Compound & Space group & System & Theory & Remark & Lowest direct r2SCAN+G0W0 bandgap [eV] & E$_{g}$,dir − E$_{g}$ (G0W0 on r2SCAN) [eV] \\
\hline
TlHfO(AsO$_{4}$) & Pna2$_{1}$ & start: r²SCAN & G0W0@r2SCAN & - & 6.09 & 0.00 \\
K2WO4 & C2/m & - & G0W0@r2SCAN & - & 7.56 & 0.22 \\
K$_{3}$NdV$_{2}$O$_{8}$ & P2$_{1}$/m & - & G0W0@r2SCAN & 4f levels left out & 6.30 & 0.04 \\
K2LiVO4 & C2/m & - & G0W0@r2SCAN & - & 7.07 & 0.06 \\